DFT results

formula, space group, method, result, measured
TaI4Br, Pmmn, r2SCAN+rVV10, net moment 0.0 μB/atom, -
FeOCl, Pmmn, PBE, density 3.21 g/cm³; energy above competing phases 0 meV/atom; cohesive energy 4.21 eV/atom, "density = 3.606 g/cm³ (single crystal, X-ray density)"
KBa2CoO5, I4/mcm, r2SCAN+U, density 4.82 g/cm³; energy above competing phases 108 meV/atom; states at Fermi level 0.90 per eV per atom, -
Li2TiGeO5, P4/nmm, HSE06, calculated band gap 5.6 eV, -
HgCN2, P21/c, r2SCAN+rVV10, energy of formation 0.4 eV/atom, HgCN2 (phase not stated): formation enthalpy = 276 kJ/mol (298 K)
Cs5Sc3Sb2Te10, C2/m, r2SCAN+D3, density 5.22 g/cm³; energy above competing phases 8 meV/atom, -
scheelite-type AgReO4, -, evGW0, calculated band gap 4.6 eV, -
RuP4H4, I222, r2SCAN, volume 12 Å³/atom, -